| Compound | Symmetry | System | Functional | Remark | Result |
|---|---|---|---|---|---|
| monoclinic HfO2 | P21/c | F on O's site next to Sn on Hf's site, charge 0, spin 1/2, on the O site with 3 Hf at a mean 2.08 Å, about C1 symmetry, nucleus: O with 3 Hf at 2.12 to 2.22 Å and 1 Sn at 2.32 Å, 2.32 Å from the atom with the most spin | r2SCAN on HSE06 geometries | this charge is never the stable one; in a test radical the isotropic part was over 25% off the all-electron value | ¹⁷O Fermi contact term -50.2 MHz; anisotropic part b of the ¹⁷O hyperfine interaction (A∥ = a_iso + 2b) -8.56 MHz |
| monoclinic zirconium oxide | - | Ga–F defect pair (Ga_Zr–F_O), charge -1, spin 1/2, on the O site with 3 Zr at a mean 2.09 Å, about C1 symmetry, nucleus: O with 3 Zr at 2.10 to 2.20 Å and 1 Ga at 2.27 Å, 2.27 Å from the atom with the most spin | HSE | this charge is never the stable one | ¹⁷O Fermi contact term -85.9 MHz; anisotropic part b of the ¹⁷O hyperfine interaction (A∥ = a_iso + 2b) -6.15 MHz; integrated spin magnetization in the atom's Voronoi volume 0.061 electrons; s-projected spin magnetization within the atom's PAW sphere 0.009 electrons; p-orbital spin population in the atom's PAW sphere 0.029 electrons |
| corundum (aluminium oxide) | - | Ru interstitial, charge +3, spin 1/2, about C1 symmetry, nucleus: O with 4 Al at 1.88 to 2.17 Å and 1 Ru at 2.05 Å, 2.05 Å from the atom with the most spin | DD-PBE0 on HSE06 geometries | - | ¹⁷O Fermi contact term -0.55 MHz; anisotropic part b of the ¹⁷O hyperfine interaction (A∥ = a_iso + 2b) -4.59 MHz; ¹⁷O quadrupolar coupling constant CQ -3.06 MHz; integrated spin magnetization in the atom's Voronoi volume 0.028 electrons |
| β-gallia | - | Zn–Hf defect pair (Zn_Ga–Hf_Ga), charge +1, spin 1/2, on the Ga site with 4 O at a mean 1.84 Å and the Ga site with 6 O at a mean 2.00 Å, about C1 symmetry, nucleus: O with 2 Ga at 1.90 to 2.02 Å and 1 Zn at 1.98 Å, with the most spin | PBEsol on HSE06 geometries | - | ¹⁷O Fermi contact term -38.8 MHz; anisotropic part b of the ¹⁷O hyperfine interaction (A∥ = a_iso + 2b) -77.4 MHz; ¹⁷O quadrupolar coupling constant CQ -4.55 MHz; integrated spin magnetization in the atom's Voronoi volume 0.501 electrons |
| ordered Hf0.5Zr0.5O2 | Pc, monoclinic | N–Al defect pair (N_O–Al_Zr), polar orthorhombic phase, Hf and Zr in alternate (001) planes, charge +1, spin 1/2, on the O site with 1 Hf and 2 Zr at a mean 2.11 Å, about C1 symmetry, nucleus: O with 1 Al at 1.92 Å and 2 Hf at 2.06 to 2.13 Å, 2.68 Å from the atom with the most spin | HSE | - | ¹⁷O Fermi contact term -5.07 MHz; anisotropic part b of the ¹⁷O hyperfine interaction (A∥ = a_iso + 2b) -3.09 MHz; ¹⁷O quadrupolar coupling constant CQ 1.91 MHz; quadrupole asymmetry parameter 0.66; integrated spin magnetization in the atom's Voronoi volume 0.017 electrons; s-projected spin magnetization within the atom's PAW sphere 0.001 electrons |
| tetragonal SrTiO3 | I4/mcm | Ni on Ti's site, charge -1, spin 1/2, about C1 symmetry, nucleus: O with 1 Ni at 1.91 Å, 1 Ti at 1.99 Å and 4 Sr at 2.62 to 2.80 Å, 1.91 Å from the atom with the most spin | r2SCAN on HSE06 geometries | some of the distortion may be the host's own; in a test radical the isotropic part was over 25% off the all-electron value | ¹⁷O Fermi contact term -11.9 MHz; anisotropic part b of the ¹⁷O hyperfine interaction (A∥ = a_iso + 2b) 2.90 MHz |
| rock-salt magnesium monoxide | - | Li–Li defect pair (Li_Mg–Li_Mg), charge -1, spin 1/2, about C2v symmetry, nucleus: O with 4 Mg at 2.09 to 2.13 Å and 2 Li at 2.33 to 2.34 Å, with the most spin | r2SCAN on HSE06 geometries | HSE06, which gave the structure, may spread the hole too far; in a test radical the isotropic part was over 25% off the all-electron value | ¹⁷O Fermi contact term -63.8 MHz; anisotropic part b of the ¹⁷O hyperfine interaction (A∥ = a_iso + 2b) -82.7 MHz |
| rutile SnO2 | P42/mnm | Rh on Sn's site, charge +1, spin 1, about D2h symmetry, nucleus: O with 1 Rh at 1.96 Å and 2 Sn at 2.10 to 2.13 Å, 1.96 Å from the atom with the most spin, mean of 4 alike | r2SCAN on HSE06 geometries | in a test radical the isotropic part was over 25% off the all-electron value | ¹⁷O Fermi contact term -8.36 MHz; anisotropic part b of the ¹⁷O hyperfine interaction (A∥ = a_iso + 2b) -11.3 MHz |
| alpha-quartz SiO2 | P3221 | Ge on Si's site next to Mg on Si's site, charge -1, spin 1/2, about C1 symmetry, nucleus: O with 1 Ge at 1.74 Å and 1 Mg at 1.97 Å, with the most spin | DD-PBE0 on HSE06 geometries | HSE06, which gave the structure, may spread the hole too far | ¹⁷O Fermi contact term -61.7 MHz; anisotropic part b of the ¹⁷O hyperfine interaction (A∥ = a_iso + 2b) -107 MHz; ¹⁷O quadrupolar coupling constant CQ 10.5 MHz; integrated spin magnetization in the atom's Voronoi volume 0.697 electrons |
| HfSiO4 | I41/amd | N on O's site next to Si on Hf's site, charge 0, spin 1/2, about Cs symmetry, nucleus: O with 1 Si at 1.63 Å and 2 Hf at 2.11 to 2.27 Å, 2.92 Å from the atom with the most spin, mean of 2 alike | DD-PBE0 on HSE06 geometries | - | ¹⁷O Fermi contact term -4.62 MHz; anisotropic part b of the ¹⁷O hyperfine interaction (A∥ = a_iso + 2b) -2.54 MHz; integrated spin magnetization in the atom's Voronoi volume 0.014 electrons |
| bixbyite indium sesquioxide | Ia-3, cubic | vacancy–Zr defect pair (V_In–Zr_In), charge -1, spin 1/2, on the In site with 6 O at a mean 2.18 Å and the In site with 6 O at a mean 2.19 Å, about C1 symmetry, nucleus: O with 3 In at 2.16 to 2.30 Å, with the most spin | DD-PBE0 on HSE06 geometries | this charge is never the stable one | ¹⁷O Fermi contact term -42.8 MHz; anisotropic part b of the ¹⁷O hyperfine interaction (A∥ = a_iso + 2b) -128 MHz; ¹⁷O quadrupolar coupling constant CQ -14.1 MHz; integrated spin magnetization in the atom's Voronoi volume 0.883 electrons |